adsorbed Cl on Rh-precovered (20.2 nm⁻²) Si-terminated RhSi(011) of MnP type (cell axes ordered b < a < c) (1.58 nm² cell) was studied in rev-vdW-DF2, where its d(Cl_ads–Rh_surf), shortest equals 2.42 Å.